DFT results

With DFT-r2SCAN, we obtain for BaCu2F6 (space group P21/m) an electron effective mass of 31.00 m₀.
With DFT-r2SCAN, we obtain for Ca5Ga2In (space group I4/mcm) an imaginary part of the dielectric constant due to interband transitions at 0.5 eV of 57, an imaginary part of the dielectric constant due to interband transitions at 0.75 eV of 33, an imaginary part of the dielectric constant due to interband transitions at 1 eV of 21, an imaginary part of the dielectric constant due to interband transitions at 1.25 eV of 15, an imaginary part of the dielectric constant due to interband transitions at 1.5 eV of 15 and an imaginary part of the dielectric constant due to interband transitions at 2 eV of 17.
With DFT-r2SCAN, we obtain for Mo2Nb3Ta2 (space group C2/m) a bulk resistivity times mean free path along the axis where the product is largest of 8.07 ×10⁻¹⁶ Ω m².
With DFT-r2SCAN, we obtain for B6Fe22W (space group F-43m) a DOS at the Fermi level of 0.59 per eV per atom.
With DFT-r2SCAN, we obtain for Ca6ClI2N3 (space group P-3m1) an in-plane electron effective mass m*_ab of 0.59 m₀ and an effective electron mass in the c direction of 0.74 m₀.
With r²SCAN+U, we obtain for K2NiF4-type FeO4Sr2 a DOS at the Fermi level of 0.088 per eV per atom.
With r²SCAN+rVV10, we obtain for Y3SnTe2 (space group C2/c) a formation energy of -1.43 eV per atom.
Calculations on Cu3Ge2Pd4 (space group C2/m) with DFT-r2SCAN yield a K_0 of 165 GPa.
With r²SCAN+rVV10, we obtain for SeTeTi (space group P3m1) an imaginary part of the dielectric constant due to interband transitions at 3 eV of 8.7 and an imaginary part of the dielectric constant due to interband transitions at 5 eV of 4.8.
With DFT-r2SCAN, we obtain for Au2BaGaSn (space group I-4m2) a DOS at the Fermi level of 0.46 per eV per atom.
With DFT-r2SCAN, we obtain for Ga2Ir2Y (space group P4/nmm) a volume-specific absorption cross-section σ_abs/V of a small sphere in H₂O (400–700 nm) of 14 μm²/μm³ and a volume-specific absorption cross-section σ_abs/V of a small sphere in H₂O (700–1350 nm) of 5.5 μm²/μm³.
Calculations on La4Pd3Cu (space group Pmm2) with DFT-r2SCAN yield a C11 of 84.3 GPa, a C12 of 50.2 GPa, a C13 of 53.5 GPa, a C22 of 83.6 GPa, a C23 of 63.2 GPa and a C33 of 73.9 GPa.
Calculations on Ca2IrN2Rh (space group Pmmm) with DFT-r2SCAN yield a reflectivity at 450 nm of 47 %, a reflectivity at 550 nm of 44 %, a reflectivity at 633 nm of 50 % and a reflectivity at 650 nm of 53 %.
With DFT-HSE06, we obtain for CuGePdRh (space group F-43m) a calculated VBM–CBM gap of 0.00 eV.
With r²SCAN+rVV10, we obtain for Rb3Dy3PaS8 (space group R-3m) a formation energy of -2.12 eV per atom.
Calculations on C4H4ClN3 (space group P21/c) with r²SCAN+rVV10 yield a n(C 2p) per atom summed over filled states of 2.5, a centre of gravity of the occupied C 2p states with respect to the top of the valence band of -5.49 eV, a n(H 1s) per atom summed over filled states of 0.6, a centre of gravity of the occupied H 1s states with respect to the top of the valence band of -6.72 eV, a n(N 2p) per atom summed over filled states of 3.9 and a centre of gravity of the occupied N 2p states with respect to the top of the valence band of -4.36 eV.